Computed values

formula & symmetry & method & remark & E$_{form}$ [eV per atom] \\
\hline
BaTaTe$_3$ & P6$_3$/mmc & LDA & doubtful: it includes the strain energy of another functional's geometry & -0.81 \\
HfVSi2 & Cmmm & rVV10 & doubtful: it includes the strain energy of another functional's geometry & -0.20 \\
Mg$_4$ZnO$_5$ & R$\bar{3}$m & SevenNet-l3i5+D3(BJ) (machine-learned potential) & - & -2.54 \\
Ge$_2$Si$_3$C$_3$Sn$_2$ & R3m & GGA-PBE & - & 0.47 \\
SrAl$_2$TiO$_6$ & R32 & LDA & doubtful: it includes the strain energy of another functional's geometry & -3.43 \\
TiTaNbCo9 & Amm2 & GGA-PBE & - & -0.22 \\
PtCu$_2$ & P$\bar{3}$m1 & GGA-PBEsol & - & -0.09 \\
NiCoB$_2$ & P2$_1$/m & PW91 & doubtful: it includes the strain energy of another functional's geometry & -0.31 \\
YGaAl$_2$N$_4$ & P3m1 & GGA-PBEsol & - & -1.16 \\
Sr$_2$HfSnO$_6$ & I4/m & r²SCAN & doubtful: it includes the strain energy of another functional's geometry & -3.15 \\
CsPbBrCl2 & P4/mmm & GGA-PBEsol & - & -1.49 \\
LaAlNb2O8 & C2 & GGA-PBE & - & -2.85 \\
TiSSe & P3m1 & GGA-PBE & doubtful: it includes the strain energy of another functional's geometry & -1.19 \\
MgSnSeTe & Ima2 & SevenNet-0 (machine-learned potential) & - & -0.57 \\
CdMg3S2Se2 & P3m1 & PET-OMAD-S (machine-learned potential) & - & -1.14 \\
Hf3Si4N7 & Immm & vdW-DF2 & doubtful: it includes the strain energy of another functional's geometry & -0.39 \\
Sr$_3$Hf$_2$SnO$_9$ & P4/mmm & AM05 & doubtful: it includes the strain energy of another functional's geometry & -3.12 \\
Ti$_4$WN$_5$ & Immm & SevenNet-0 (machine-learned potential) & - & -1.45 \\
RhPtGa$_2$ & P4/mmm & SevenNet-l3i5 (machine-learned potential) & - & -0.59 \\
RuAl$_2$ & I4/mmm & GGA-PBEsol & - & -0.66 \\
Pb4SeS3 & P4/mmm & r²SCAN & doubtful: it includes the strain energy of another functional's geometry & -0.67 \\
Ge$_5$Si$_7$ & P3m1 & PET-OMAD-S (machine-learned potential) & - & 0.01 \\
LiMgP & Pnma & PET-OMAD-S (machine-learned potential) & - & -0.75 \\
PbSiSb$_2$ & R3m & PBE+D3(BJ) & - & 0.29 \\